{"formula": "orthorhombic NaAlSiS₄", "sg": "Cmcm, orthorhombic", "xc": "DFT (r2SCAN)", "c-axis electron effective mass [mₑ]": 0.17, "electron mass parallel to the a-axis [mₑ]": 1.3, "electron effective mass along b [mₑ]": 1.5}
{"formula": "tetragonal Al₂Se₂S", "sg": "I4₁md, tetragonal", "xc": "r²SCAN+rVV10", "ab-plane effective electron mass [mₑ]": 0.37, "c-axis electron effective mass [mₑ]": 0.52}
{"formula": "orthorhombic SrCaMnTe₃", "sg": "Cmcm, orthorhombic", "xc": "r²SCAN+rVV10", "electron mass parallel to the a-axis [mₑ]": 0.39, "electron effective mass along b [mₑ]": 0.73, "c-axis electron effective mass [mₑ]": 0.80}
{"formula": "monoclinic SrTiVO₅", "sg": "C2/c, monoclinic", "xc": "r²SCAN+U", "effective mass m_n* for electrons 11° away from [101̄] [mₑ]": 1.3, "electron effective mass along b [mₑ]": 1.3, "effective mass m_n* for electrons 6° away from [101] [mₑ]": 1.4}